First-principles data

formula & space group & case & theory & remark & result & experiment \\
\hline
ZnAl₂P₂I₂ & R3m, No. 160 & - & DFT (LDA) & - & formation energy -0.34 eV/atom & - \\
W₂Mo₂S₅Se₃ & - & ultrathin sheet, +1.2% in-plane uniaxial strain perpendicular to the shortest lattice vector & HSE06@PBE & - & calculated band gap 2.06 eV & - \\
Mg₃ZnO₄ & Pm3̄m, No. 221 & - & DFT-PBEsol & - & volume 9.5 Å³/atom & - \\
Pt₃Sb & I4/mmm, No. 139 & sheared by +2.25% between the [100] and [001] axes & PET-OMAD-S (machine-learned potential) & - & energy relative to the unstrained cell 1.058 meV/atom; shear stress 0.916 GPa & - \\
alpha-ditantalum carbide & P3̄m1, No. 164 & - & MACE-MPA-0 (machine-learned potential) & - & formation energy -0.64 eV/atom & formation enthalpy -203 kJ/mol (298 K) \\
HgZn₃S₄ & P3m1, No. 156 & - & DFT-PBEsol & - & calculated band gap 0.83 eV & - \\
Cr₃O & P3̄1c, No. 163 & +2.4% [0001] uniaxial strain & DFT-PBE & - & calculated band gap 0.00 eV & - \\
LiNbO3-type magnesium metastannate & - & -3% [0001] uniaxial strain & DFT-PBE & doubtful & lowest optical phonon at the zone centre (negative if imaginary) 186.7 cm⁻¹ & - \\
LuAlO3 & R3c & - & SevenNet-0+D3(BJ) (machine-learned potential) & - & lowest optical phonon at the zone centre (negative if imaginary) 107.4 cm⁻¹ & - \\
NaAg4Sb2 & R-3m & - & WC & - & density of states within about 0.2 eV of the Fermi level 0.285 states/eV per atom & - \\
W₂Mo₂S₇Se & Pm, No. 6 & -2.4% equibiaxial strain in (001) & vdW-DF2 & - & hole mass (harmonic mean over directions) 0.912 m_e & - \\
Tl₆TeO₆ & R3̄, No. 148 & ε = +2.25% along [11̄00], all other strain components zero & DFT-PBE & - & energy relative to the unstrained cell 0.462 meV/atom; uniaxial stress, positive in tension 0.500 GPa & - \\